First-principles data

Task: estimate the rev-vdW-DF2 result for RuO4* → RuO3* + O* on Ru(10-15) precovered with 14.8 H/nm² (simulation cell of 1.35 nm² in the surface plane) (remark: this method missed its lab check on clean surfaces' barriers; the layer has a lower arrangement that the search missed; further bonds break past the saddle).
Answer: transition-state energy referenced to the vapour-phase reactant -4.22 eV and transition-state energy relative to that on the clean surface, both referenced to the gas phase 2.24 eV